chalcopyrite CdSiAs<sub>2</sub> (I-42d) was studied in r²SCAN, where its largest acousto-optic figure of merit for longitudinal sound equals 88.74 10⁻¹⁵ s³/kg, its largest Brillouin figure n⁷p²/ρv equals 585.8 10⁻⁹ m² s/kg, its change of the mean refractive index with pressure equals -20.78 10⁻³ per GPa and its largest stress-optic coefficient equals 49.25 per TPa.
CsInO<sub>2</sub> (Pnma) was studied in r²SCAN, where its largest acousto-optic figure of merit for longitudinal sound equals 5.21 10⁻¹⁵ s³/kg and its largest Brillouin figure n⁷p²/ρv equals 106.6 10⁻⁹ m² s/kg.
TlNbO2F2 (P31m) was studied in r2SCAN+rVV10, where its largest acousto-optic figure of merit for longitudinal sound equals 82.13 10⁻¹⁵ s³/kg, its largest Brillouin figure n⁷p²/ρv equals 715.1 10⁻⁹ m² s/kg, its change of the mean refractive index with pressure equals 23.17 10⁻³ per GPa and its largest stress-optic coefficient equals 22 per TPa.
Ag2CuPO4 (P1) was studied in r2SCAN+rVV10, where its largest acousto-optic figure of merit for longitudinal sound equals 27.22 10⁻¹⁵ s³/kg, its largest Brillouin figure n⁷p²/ρv equals 1092.4 10⁻⁹ m² s/kg, its change of the mean refractive index with pressure equals 13.12 10⁻³ per GPa and its largest stress-optic coefficient equals 24.6 per TPa.
Within r²SCAN, lutetium aluminum garnet (Lu<sub>3</sub>Al<sub>5</sub>O<sub>12</sub>) is found to have a largest acousto-optic figure of merit for longitudinal sound of 0.08 10⁻¹⁵ s³/kg, a largest Brillouin figure n⁷p²/ρv of 5.3 10⁻⁹ m² s/kg, a change of the mean refractive index with pressure of 0.10 10⁻³ per GPa and a largest stress-optic coefficient of 1.58 per TPa.
Within r2SCAN+rVV10, KNaCu<sub>6</sub>S<sub>4</sub> (C2/m) is found to have a largest acousto-optic figure of merit for longitudinal sound of 71.67 10⁻¹⁵ s³/kg, a largest Brillouin figure n⁷p²/ρv of 2207 10⁻⁹ m² s/kg, a change of the mean refractive index with pressure of 18.38 10⁻³ per GPa and a largest stress-optic coefficient of 40.35 per TPa.
rhombohedral PbZrO<sub>3</sub> (R3c) was studied in r2SCAN+rVV10, where its largest acousto-optic figure of merit for longitudinal sound equals 10.85 10⁻¹⁵ s³/kg, its largest Brillouin figure n⁷p²/ρv equals 485 10⁻⁹ m² s/kg, its change of the mean refractive index with pressure equals 10.17 10⁻³ per GPa and its largest stress-optic coefficient equals 7.74 per TPa.